Simulation summary

Crystal  Symmetry  Method  Remark  Formation energy referenced to the Imm2 phases of InGaAlSb3 and InGaAlAs3 [meV/atom]
AlGaInSbAs2  C2  revPBE+D3(BJ)  doubtful: it includes the strain energy of another functional's geometry  10.23